DFT results

Formula  Space group  System  Functional  Remark  Result
orthorhombic Si2Ti  #70  titanium atoms randomly occupying silicon lattice sites, 2.9 defects per 100 lattice sites, i.e. 4% of the Si sublattice  DFT-PBEsol  -  Fermi-level DOS per atom 0.46 states/(eV atom)
Co_4 cluster on the bare buckled-dimer Si(100) surface in its p(2×2) cell  -  unreacted with the surface  DFT-PBEsol  the same calculation in r2SCAN+rVV10 missed its lab check; an atom lies within the surface; may include a change of the surface itself; rests on an intact structure that is metastable against reacting with the surface; its magnetic state differs between methods; the flat form isn't level  energy of the heaped or upright form less the flat-lying form 1.80 eV